DFT results

V_Cu× (site 2 of 4) in AgCu8In3 [Cm] (36-atom simulation cell) was studied in HSE12s, where its density of states N(E) averaged over approximately EF ± 0.4 eV equals 0.314 states/eV per atom.
Within HSE06, Al4N2PSb [Cm] (remark: doubtful: the cells may differ in a second way, such as a distortion that only some of them made, so their differences needn't come from the stated change) is found to have a density of states N(E) averaged over approximately EF ± 0.4 eV of 0.125 states/eV per atom.
Within BEEF-vdW, Ag_Ga in MAX-phase Ta2GaC (on 1 of 8 sublattice sites) is found to have a density of states N(E) averaged over approximately EF ± 0.4 eV of 0.363 states/eV per atom.
Within HSE06, P_Rh× in CaRhCoP2 [I-4m2] (25-atom simulation cell) is found to have a density of states N(E) averaged over approximately EF ± 0.4 eV of 0.258 states/eV per atom, a spin polarisation near the Fermi level of 6.69 %, a total spin magnetic moment of the cell of 7.222 μ_B and a maximum spin magnetic moment on a single atom of 1.647 μ_B.
Within r2SCAN, a neutral Te vacancy (site 5 of 10) in Ge4Bi3InTe10 [Pm] (36-atom cell) is found to have a density of states N(E) averaged over approximately EF ± 0.4 eV of 0.225 states/eV per atom.
NiAs-type SnCu was studied in r2SCAN, where its density of states N(E) averaged over approximately EF ± 0.4 eV equals 0.318 states/eV per atom.
Within optB88-vdW, Zr_Ti in TiTaCo3Cu [R3m] (on 1 of 4 sublattice sites) is found to have a density of states N(E) averaged over approximately EF ± 0.4 eV of 1.315 states/eV per atom.
V_Ge× (site 2 of 2) in PdCo7Si2Ge2 [Pm] (24-atom simulation cell) was studied in LDA, where its density of states N(E) averaged over approximately EF ± 0.4 eV equals 1.174 states/eV per atom, its spin polarisation near the Fermi level equals -33.94 %, its total spin magnetic moment of the cell equals 8.994 μ_B and its maximum spin magnetic moment on a single atom equals 1.025 μ_B.
Within PBEsol, H_i× in Cu5AlP [P4/mmm] (28-atom simulation cell) is found to have a density of states N(E) averaged over approximately EF ± 0.4 eV of 0.271 states/eV per atom.
Within HSE06, Ga_B (site 4 of 4) in W3CrB4 [P1] (on 1 of 16 sublattice sites) is found to have a density of states N(E) averaged over approximately EF ± 0.4 eV of 0.288 states/eV per atom.
NiBi2O6 [Pnnm] was studied in r2SCAN, where its density of states N(E) averaged over approximately EF ± 0.4 eV equals 0.264 states/eV per atom.
Re_Ge in A15 Mo3Ge [Pm-3n] (on 1 of 8 sublattice sites) was studied in r²SCAN+SOC, where its density of states N(E) averaged over approximately EF ± 0.4 eV equals 0.580 states/eV per atom.
A neutral Ti vacancy in Ti2Mn4Al3 [P-3m1] (36-atom cell) was studied in BEEF-vdW, where its density of states N(E) averaged over approximately EF ± 0.4 eV equals 0.737 states/eV per atom, its spin polarisation near the Fermi level equals -33.75 %, its total spin magnetic moment of the cell equals 15.39 μ_B and its maximum spin magnetic moment on a single atom equals 2.320 μ_B.
In substituting for Ga in VCrFeGa [F-43m] (1 in 8) was studied in TM (remark: doubtful), where its density of states N(E) averaged over approximately EF ± 0.4 eV equals 0.653 states/eV per atom, its spin polarisation near the Fermi level equals -79.90 %, its total spin magnetic moment of the cell equals 15.95 μ_B and its maximum spin magnetic moment on a single atom equals 2.020 μ_B.
Within HISS, H_i× in BiRu3O6 [R3] (30-atom simulation cell) is found to have a density of states N(E) averaged over approximately EF ± 0.4 eV of 0.353 states/eV per atom.
Ga8As3Sb5 [Pm] was studied in PBEsol, where its density of states N(E) averaged over approximately EF ± 0.4 eV equals 0.051 states/eV per atom.
Within r2SCAN, Ru substituting for Co in Mo3Co [Pm-3n] (1 in 8) is found to have a density of states N(E) averaged over approximately EF ± 0.4 eV of 0.869 states/eV per atom, a spin polarisation near the Fermi level of -16.43 %, a total spin magnetic moment of the cell of 15.94 μ_B and a maximum spin magnetic moment on a single atom of 1.732 μ_B.
Within PBEsol, CoRu8 [C2/m] is found to have a density of states N(E) averaged over approximately EF ± 0.4 eV of 1.106 states/eV per atom.
TiMoMn4 [F-43m] was studied in SOGGA, where its density of states N(E) averaged over approximately EF ± 0.4 eV equals 1.428 states/eV per atom.
Within r²SCAN+SOC, V_Ag× (site 1 of 3) in MgAg3 [C2/m] (32-atom simulation cell) is found to have a density of states N(E) averaged over approximately EF ± 0.4 eV of 0.256 states/eV per atom.
Mo_Ta in tantalum monoxide [Pm-3m] (on 1 of 12 sublattice sites) was studied in HSE06, where its density of states N(E) averaged over approximately EF ± 0.4 eV equals 0.179 states/eV per atom, its spin polarisation near the Fermi level equals -4.11 %, its total spin magnetic moment of the cell equals 0.974 μ_B and its maximum spin magnetic moment on a single atom equals 0.767 μ_B.
Within PBEsol, Nb5Ga3 [I4/mcm] is found to have a density of states N(E) averaged over approximately EF ± 0.4 eV of 0.684 states/eV per atom.
Within LDA, Al substituting for Sn in α-Sn [Fd-3m] (3.12% Al) (remark: doubtful) is found to have a density of states N(E) averaged over approximately EF ± 0.4 eV of 0.158 states/eV per atom.
Within PBEsol, Ti2WCo3Al3 [Amm2] is found to have a density of states N(E) averaged over approximately EF ± 0.4 eV of 0.729 states/eV per atom.
Within LDA, Ni substituting for Fe in C15 YbFe2 [Fd-3m] (1 in 16) is found to have a density of states N(E) averaged over approximately EF ± 0.4 eV of 3.321 states/eV per atom, a spin polarisation near the Fermi level of -29.06 %, a total spin magnetic moment of the cell of 21.73 μ_B and a maximum spin magnetic moment on a single atom of 1.402 μ_B.
Ga3B2P3Sb2 [R3m] was studied in PBEsol, where its density of states N(E) averaged over approximately EF ± 0.4 eV equals 0.145 states/eV per atom.
V_Ta× (17-fold site) in Ta5BGe3 [P63/mcm] (36-atom simulation cell) was studied in HSE03, where its density of states N(E) averaged over approximately EF ± 0.4 eV equals 0.354 states/eV per atom.
Sr8Sb5Te [I-4] was studied in r2SCAN, where its density of states N(E) averaged over approximately EF ± 0.4 eV equals 0.562 states/eV per atom.
Within optB88-vdW, Ni_Pt (10-fold site) in Pt8Al21 [I41/a] (on 1 of 16 sublattice sites) is found to have a density of states N(E) averaged over approximately EF ± 0.4 eV of 0.212 states/eV per atom.
Pb substituting for Ag in Sr3CaAg4 [P4/mmm] (1 in 16) was studied in r²SCAN+SOC, where its density of states N(E) averaged over approximately EF ± 0.4 eV equals 0.630 states/eV per atom.
Within HSE12, P substituting for As (next to 1 Ga and 3 In) in In5GaN4As2 [P1] (1 in 4) is found to have a density of states N(E) averaged over approximately EF ± 0.4 eV of 0.029 states/eV per atom.
I_Te in Cr5Te4Se4 [C2/m] (on 1 of 8 sublattice sites) was studied in mBEEF, where its density of states N(E) averaged over approximately EF ± 0.4 eV equals 0.228 states/eV per atom, its spin polarisation near the Fermi level equals 66.12 %, its total spin magnetic moment of the cell equals 29.27 μ_B and its maximum spin magnetic moment on a single atom equals 3.272 μ_B.